Calculated properties

When the etch step (*O)2SiF2 + H2O(g) → (*O)SiF2(OH) + *OH (H2O breaking the Si-O back bond) on amorphous SiO2 with 4.1 F per nm² (at the Si that starts bonded to F at 1.56, F at 1.58, O at 1.60 and O at 1.61 Å, whose 1.61 Å bond breaks, 1.45 nm² cell) is calculated with HSE06-D3(BJ)//r2SCAN+rVV10 (remark: one edge is a state of the slab's back; one patch of a glass that a learned potential made; one site of one small amorphous model; the surface is metastable, as it has a lower form), the calculated E_gap (thin slab, incl. surface states, before reaction) is 7.63 eV, the highest occupied orbital energy of the initial slab on the absolute vacuum scale is -9.82 eV, the lowest unoccupied level of the slab relative to the vacuum level before reaction is -2.19 eV, the calculated electronic gap of the thin slab model at the TS geometry, counting surface states is 7.61 eV and the calculated thin-slab band gap including surface states with the products adsorbed is 7.57 eV. We ran HSE06-D3(BJ)//r2SCAN+rVV10 on the etch step F2(g) → F (on a further Si and a further Si) + F (on the site's neighbour Si), with the surface's Si-Si parted (the first reaction of F2 near the Si-Si back bond of (*Si)2(*SiF)SiF; biaxially strained by +2%) on Si(100)-(2×1), with one F on each dimer atom (1.23 nm² cell) (remark: its k-points omit Γ, so the gap may be too wide) and found that its calculated E_gap (thin slab, incl. surface states, before reaction) is 1.84 eV, its highest occupied orbital energy of the initial slab on the absolute vacuum scale is -7.25 eV, its lowest unoccupied level of the slab relative to the vacuum level before reaction is -5.41 eV and its calculated thin-slab band gap including surface states with the products adsorbed is 1.66 eV. We ran HSE06-D3(BJ)//r2SCAN+rVV10 on the etch step (*N)SiF3 + HF(g) → *NH + SiF4(g) (HF breaking the last Si-N back bond; once the site has reacted with 2 HF; the site also has a dative bond to *NH2) on amorphous Si3N4 substrate covered with NH2 at 4.3 per nm² and NH at 4.3 per nm² (Si site, nearest neighbors before the step: F 1.61 Å, F 1.61 Å, F 1.63 Å, N 1.73 Å, N 2.15 Å, bond broken: 1.73 Å, cell area: 1.16 nm²) (remark: one patch of a glass that a learned potential made; one site of one small amorphous model; the saddle covers only part of the step; the surface is metastable, as it has a lower form) and found that its calculated electronic gap of the thin slab model at the TS geometry, counting surface states is 4.77 eV.